Calculated properties

| Formula | Space group | Case | Method | Electron affinity χ [eV] |
|---|---|---|---|---|
| PbO | Pnma | sheet, 4 layers | LAK | 2.3 |
| orthorhombic Bi2CdCa2 (1 0 0) surface | Cmc21, No. 36 | 9.5 Å thick film | HSE06 | 3.5 |